DFT results

Sc4Ag4Al3Ga (space group Imm2) / r2SCAN / Al–neighbour distance averaged over the 3 closest atoms 2.593 Å